MoWSe4 (Pmma, No. 51), atomically thin sheet, layer number N = 1
functional: r2SCAN+rVV10
formation energy: -0.62 eV per atom

β-Co(0 0 1) surface, d_slab = 8.7 Å
functional: PBEsol
electron work function: 4.80 eV
expt.: Co (fcc, Fm-3m): work function = 5 eV

WNbGe2Si2(0 1 0) surface (Cm, No. 8), d_slab = 6.6 Å
functional: rev-vdW-DF2
remark: doubtful: it includes the strain energy of another functional's geometry
surface energy γ: 2.37 J/m2

SnGe2SeTe2 (P3m1, No. 156), neutral vacancy on the Ge sublattice (6-fold site), 24-atom cell, μi = μi(pure element)
functional: PBE
remark: doubtful
E_form: 0.57 eV